Computed values

Calculations on atomic I adsorbed on Rh(111) precovered with 2.5 Me-amd per nm² (1.57 nm² cell, Me-amd: N,N'-dimethylacetamidinate) with rev-vdW-DF2 yield a minimum adsorbate–surface I–Rh distance of 2.70 Å.